First-principles data

Compound & Space group & Functional & Result \\
\hline
Zr6CuAg & Pm-3 & MACE-MPA-0 (machine-learned potential) & shear modulus (Hill average) 37.77 GPa; Young's modulus (Hill average) 102.1 GPa; elastic constant C11 182.5 GPa; elastic constant C12 80.83 GPa; elastic constant C44 30.92 GPa; Poisson's ratio (Hill average) 0.352 \\
ZnCd5S4Te2 & P1 & DFT-PBEsol & shear modulus (Hill average) 17.82 GPa; Young's modulus (Hill average) 48.25 GPa; highest zone-centre vibration of the computed cell 289.1 cm⁻¹; energy of mixing from Zn3S2Te and Cd3S2Te in the Imm2 structure 6.741 meV/atom; Poisson's ratio (Hill average) 0.354; longitudinal speed of sound in a polycrystal 3.858 km/s \\